Computed values

InGaSb2 [Cm] by PBE+D4 => density of states within about 0.2 eV of the Fermi level 0.386 states/eV per atom, mean Fermi velocity 9.247 10⁵ m/s
BiSbSeTe2 [R3m], sheet, 2 layers by optB88-vdW (remark: doubtful) => ionization potential 4.83 eV